DFT results

compound  case  functional  remark  In 1s XPS binding energy shift (initial-state approximation) referenced to the mean of all In sites in the defect-free film [eV]  initial-state In 1s core-level binding energy shift relative to the same atom in the defect-free structure [eV]
amorphous oxide with a metal composition of In:Ga:Zn = 3:1:1  In atom (bonded to 6 O; 3.51 Å from the defect) at an O vacancy (charge 0; the missing O was bonded to 3 In and 1 Zn; nearest metals In at 2.0 Å, In at 2.1 Å, Zn at 2.5 Å, In at 2.7 Å and Zn at 2.9 Å)  DFT-r2SCAN  not checked against measurements; a learned potential made the glass; it may ionize in a larger cell; with the core hole its sign may differ  -0.21  0.01
amorphous In-Zn oxide (In:Zn = 2:1)  In atom (bonded to 6 O; 3.32 Å from the defect) at interstitial H (charge -1; as H on metal; nearest metals Zn at 1.6 Å, Zn at 1.8 Å, Zn at 2.9 Å, In at 2.9 Å and In at 3.1 Å)  DFT-r2SCAN  not checked against measurements; a learned potential made the glass; usually not the lowest form at this charge; without the cell's charged background, about 0.2 eV higher per unit of positive charge; with the core hole its sign may differ  -0.15  0.04
amorphous indium-gallium oxide (2:1 In:Ga)  In atom (bonded to 7 O; to 6 O without the defect; 2.78 Å from the defect) at interstitial H (charge -1; as a hydroxyl; nearest metals In at 2.6 Å, In at 2.8 Å, In at 2.8 Å, In at 2.8 Å and Ga at 2.8 Å)  DFT-r2SCAN  not checked against measurements; a learned potential made the glass; metals trap two of the electrons, and in HSE06 such forms are almost never as stable as charge +1; includes a lasting rearrangement of the glass; without the cell's charged background, about 0.2 eV higher per unit of positive charge; with the core hole its sign may differ  -0.11  0.15
amorphous oxide with a metal composition of In:Ga:Zn = 1:2:1  In atom (with a share of the trapped electrons; neighbours O at 2.07, 2.16 and 2.23 Å; nearest metal Ga at 2.64 Å; 1.25 Å from the defect) at an O vacancy (charge 0; the missing O was bonded to 1 In, 1 Ga and 1 Zn; nearest metals In at 1.3 Å, Ga at 1.7 Å, Zn at 3.2 Å, In at 3.4 Å and Zn at 3.5 Å)  DFT-r2SCAN  not checked against measurements; a learned potential made the glass; includes a lasting rearrangement of the glass; with the core hole its sign may differ  0.61  0.03
amorphous oxide with a metal composition of In:Ga:Zn = 2:1:2  In atom (bonded to 6 O; 3.92 Å from the defect) at an O vacancy (charge 0; the missing O was bonded to 2 In and 2 Ga; nearest metals In at 1.9 Å, Ga at 2.1 Å, Ga at 2.2 Å, In at 2.4 Å and Zn at 2.9 Å)  DFT-r2SCAN  not checked against measurements; a learned potential made the glass; it may ionize in a larger cell; with the core hole its sign may differ  0.24  0.24
amorphous oxide with a metal composition of In:Ga:Zn = 1:4:1  In atom (bonded to 5 O; to 6 O without the defect; 2.39 Å from the defect) at an O vacancy holding one H (charge +1; as H on metal; the missing O was bonded to 1 In, 2 Ga and 1 Zn; nearest metals Ga at 1.8 Å, Zn at 2.1 Å, Ga at 2.3 Å, In at 2.4 Å and Ga at 3.5 Å)  DFT-r2SCAN  not checked against measurements; a learned potential made the glass; without the cell's charged background, about 0.2 eV higher per unit of positive charge; with the core hole its sign may differ  0.84  0.41
amorphous indium-gallium oxide (3:1 In:Ga)  In atom (bonded to 6 O; 2.62 Å from the defect) at interstitial H (charge -1; as a hydroxyl; nearest metals Ga at 2.3 Å, In at 2.4 Å, Ga at 2.6 Å, In at 2.6 Å and In at 3.4 Å)  DFT-r2SCAN  not checked against measurements; a learned potential made the glass; it may ionize in a larger cell; metals trap two of the electrons, and in HSE06 such forms are almost never as stable as charge +1; without the cell's charged background, about 0.2 eV higher per unit of positive charge; with the core hole its sign may differ  0.07  0.20
amorphous indium-gallium oxide (1:2 In:Ga)  In atom (bonded to 5 O; to 6 O without the defect; 2.30 Å from the defect) at an O vacancy (charge +2; the missing O was bonded to 2 In and 1 Ga; nearest metals In at 2.2 Å, In at 2.3 Å, Ga at 2.8 Å, Ga at 3.3 Å and Ga at 3.5 Å)  DFT-r2SCAN  not checked against measurements; a learned potential made the glass; includes a lasting rearrangement of the glass; without the cell's charged background, about 0.2 eV higher per unit of positive charge; with the core hole its sign may differ  0.49  0.67
amorphous oxide with a metal composition of In:Ga:Zn = 3:2:1  In atom (bonded to 5 O; 3.17 Å from the defect) at an O vacancy holding two H (charge 0; as two H on metals; the missing O was bonded to 1 In, 1 Ga and 1 Zn; nearest metals Ga at 1.8 Å, Zn at 1.9 Å, In at 2.2 Å, Ga at 3.2 Å and Ga at 3.5 Å)  DFT-r2SCAN  not checked against measurements; a learned potential made the glass; with the core hole its sign may differ  0.35  0.11
amorphous indium-zinc oxide (1:5 In:Zn)  In atom (bonded to 5 O; 2.49 Å from the defect) at an O vacancy holding one H (charge -1; as H on metal; the missing O was bonded to 2 In and 2 Zn; nearest metals Zn at 1.8 Å, Zn at 2.0 Å, In at 2.3 Å, In at 2.7 Å and Zn at 3.4 Å)  DFT-r2SCAN  not checked against measurements; a learned potential made the glass; it may ionize in a larger cell; metals trap two of the electrons, and in HSE06 such forms are almost never as stable as charge +1; without the cell's charged background, about 0.2 eV higher per unit of positive charge; with the core hole its sign may differ  0.44  0.13
amorphous In-Ga-Zn oxide (In:Ga:Zn = 2:1:3)  In atom (bonded to 5 O; 3.59 Å from the defect) at interstitial H (charge -1; as a hydroxyl; nearest metals Zn at 2.4 Å, Zn at 2.5 Å, Ga at 2.5 Å, In at 2.8 Å and Ga at 3.0 Å)  DFT-r2SCAN  not checked against measurements; a learned potential made the glass; metals trap two of the electrons, and in HSE06 such forms are almost never as stable as charge +1; includes a lasting rearrangement of the glass; without the cell's charged background, about 0.2 eV higher per unit of positive charge; with the core hole its sign may differ  -0.24  0.00
amorphous indium-zinc oxide (1:1 In:Zn)  In atom (bonded to 5 O; 2.76 Å from the defect) at interstitial H (charge +1; as a hydroxyl; nearest metals Zn at 2.3 Å, Zn at 2.3 Å, Zn at 2.6 Å, In at 2.6 Å and In at 2.8 Å)  DFT-r2SCAN  not checked against measurements; a learned potential made the glass; without the cell's charged background, about 0.2 eV higher per unit of positive charge; with the core hole its sign may differ  0.26  0.26